Simulation summary

Q: What does r2SCAN-D4//ωB97X-D3(BJ) give for gaseous ZrCp(NH2)2 (name: diamido(cyclopentadienyl)zirconium) (remark: not checked against measurements)?
A: The vertical IE is 5.66 eV and the adiabatic ionization energy (AIE) is 5.60 eV.

Q: What does B2GP-PLYP-D3(BJ)//ωB97X-D3(BJ) give for dissociative attachment of a free electron to an isolated AuO molecule producing Au and O⁻ (remark: not checked against measurements; includes a large, rough spin-orbit shift)?
A: The 0 K thermochemical threshold energy is 0.67 eV.

Q: What does HSE06-D3(BJ)//r2SCAN+rVV10 give for the reaction SiH2Cl2(g) → SiH2Cl* + Cl* (dissociative adsorption) at the two atoms of one dimer (bare Si and bare Si) on Si(001)-(2×1) with H on the surrounding sites and one C atom in the nearest non-bonded equivalent top-layer site (2.36 nm² supercell) (remark: not checked against measurements)?
A: The energy of adsorption before reaction, with negative values for bound states is -0.60 eV and the energy change on going from the separated reactants to the product is -2.56 eV.

Task: estimate the DLPNO-CCSD(T)/CBS//B3LYP-D4 plus ωB97M-V/SMD solvation result for the aqueous cleavage of the Si-O bond of SiH2(OH)-OSiH3 (a cluster model of hydrogen silsesquioxane) by acid hydrolysis with H3O⁺ (with 3 extra explicit water molecules and 1 M etchant, via an associative route) (remark: this method missed its lab check; probably too high, as the hydronium must stay beside the bond).
Answer: activation free energy at 25 °C (largest rise from the reactants or any earlier minimum) 84.0 kJ mol⁻¹ and common logarithm of the transition-state theory (TST) rate per bond per second in 1 molar etchant at 25 °C -1.9

Q: What does HSE06 give for vacant O site near the boundary between non-crystalline Al2O3 and non-crystalline InGaZnO4 (site in the amorphous InGaZnO4 film, 5.1 Å off interface 2, bonds to 2 indium and 2 zinc) (remark: one site in one model; includes a wider rearrangement of the stack; not converged with the cell's size; a lower structure may be missing; this method missed its lab check)?
A: The effective correlation energy U (negative for negative-U behavior), charge state +1 is -1.32 eV.

Task: estimate the transition-state theory on optB88-vdW//r2SCAN+rVV10 result for the reaction MoO2(acac)2 → C10H13MoO6* + H* (by C-H scission; MoO2(acac)2 = bis(acetylacetonato)dioxomolybdenum) at a full inhibitor layer of acetylacetone (enol) (bound by Hacac → C5H7O2* + ½ H2; 3.3 per nm²) on bare Mo(110) (1.54 nm² cell, gas at 10 Pa) (remark: not checked against measurements; a product has no bond to the surface, and might desorb; an unconfirmed saddle; with estimated vibrations).
Answer: log10 of the net rate per site in s⁻¹ at 150 °C, ignoring competing reactions -17.9, log10 of the net rate per site in s⁻¹ at 250 °C, ignoring competing reactions -15.5 and log10 of the net rate per site in s⁻¹ at 350 °C, ignoring competing reactions -13.9

Task: estimate the LC-ωPBE-D3(BJ)/SMD//B3LYP-D4 with no outer waters and a literature proton hydration energy result for the dissociation H2CO3 ⇌ HCO3⁻ + H⁺ in water (ligand, in any protonation state: carbonate) (remark: the same calculation in ωB97M-V/SMD missed its lab check; the method's mean absolute error on like measurements is 3.8 log units).
Answer: −log₁₀ Ka (T = 25 °C) 4.3

Q: What does ωB97M-V//ωB97X-D3(BJ) give for the gas-phase dissociation Pt(O2CH)2⁻ (rearranged) → Pt(O2CH) + O2CH⁻ (remark: not checked against measurements)?
A: The 0 K dissociation energy is 3.06 eV.

Task: estimate the harmonic transition-state theory on r2SCAN+rVV10//rev-vdW-DF2 result for Ru(CH3C(CH)CHC(CH2)CH3)* → Ru* + CH3C(CH)CHC(CH2)CH3* on Ru(10-15) (remark: the same calculation in rev-vdW-DF2 missed its lab check on barriers; the barrier may be far too high, as the path may not begin at the reactant's lowest pose).
Answer: base-10 logarithm of the forward reaction rate constant in s⁻¹ at 200 °C -2.6, base-10 logarithm of the forward reaction rate constant in s⁻¹ at 300 °C 0.2, base-10 logarithm of the forward reaction rate constant in s⁻¹ at 400 °C 2.2 and log10 of the reverse rate coefficient in s⁻¹ per surface site at 300 °C, for unit coverages of the reacting species 4.4

Q: What does r2SCAN+rVV10 give for the reaction O-H* + HfCp(OMe)3 → O-Hf(OMe)3* + CpH (HfCp(OMe)3 = (cyclopentadienyl)trimethoxohafnium) on amorphous Al2O3 with 7.2 OH per nm² (1.11 nm² cell) (remark: not checked against measurements; one patch of a glass that a learned potential made; other bonds change too; the slab has a lower form)?
A: The reaction energy from the separated reactants to the adsorbed products is -2.79 eV, the reaction energy to the fully separated products, referenced to the separated reactants is -2.13 eV and the desorption energy E_des of the gas-phase product is 0.66 eV.

Q: What does transition-state theory on rev-vdW-DF2//r2SCAN+rVV10 give for (cyclopentadienyl)tris(dimethylamido)hafnium adsorbed on a full inhibitor layer of 1,3-dimethylimidazol-2-ylidene (bound by IMe → C5H7N2* + ½ H2; 3.4 per nm²), less one molecule per cell, on clean Cu(111) (supercell area 1.48 nm², p_gas = 10 Pa) (remark: not checked against measurements; with estimated vibrations)?
A: The base-10 logarithm of the equilibrium fractional coverage of the intact adsorbate at 250 °C, without reactions is -8.7.

Task: estimate the rev-vdW-DF2 result for HCOOH adsorbed on Rh(211) precovered with 1.7 hfac per nm² (1.78 nm² cell, hfac: hexafluoroacetylacetonate) (remark: the search may have missed a lower arrangement of the layer).
Answer: net Bader charge of the adsorbate 0.07 e, adsorbate-induced work function change -0.30 eV and ω_max of the adsorbate (harmonic) 3022 cm-1